Electrons as charge carriers in TaVO5 (Pnma, No. 62) was studied in HSE06+SOC, where its maximum power factor divided by relaxation time at 300 K with a Seebeck coefficient magnitude of at least 100 μV/K equals 4.2 ×10¹⁰ W/(m K² s).
Within r2SCAN, Zn(N3)2 (C2, No. 5) (remark: signs depend on the cell's orientation) is found to have a second-order NLO tensor element d22 of 1.45 pm/V, a second-order NLO tensor element d16 of -1.15 pm/V, a second-order NLO tensor element d23 of 0.11 pm/V and a second-order NLO tensor element d14 of -0.03 pm/V.
Electrons in LiP5 (Pna21) was studied in r2SCAN+SOC, where its absolute Seebeck coefficient S(T = 300 K) at doping level N = 1e+18 cm⁻³ equals -509 μV K⁻¹, its absolute Seebeck coefficient S(T = 300 K) at doping level N = 1e+19 cm⁻³ equals -312 μV K⁻¹, its absolute Seebeck coefficient S(T = 300 K) at doping level N = 1e+20 cm⁻³ equals -131 μV K⁻¹ and its absolute Seebeck coefficient S(T = 300 K) at doping level N = 1e+21 cm⁻³ equals -58 μV K⁻¹.
Within r2SCAN, SrCaCoN2 (C2/m, No. 12) is found to have a phonon cutoff frequency of 683 cm^-1, a highest long-wavelength LO phonon frequency ωLO of 682 cm^-1, a ⟨ωph⟩ of 279 cm^-1, a Debye temperature from the mean phonon frequency of 536 K, a widest gap in the phonon density of states of 114 cm^-1 and a phonon zero-point energy EZP of 51.9 meV atom⁻¹.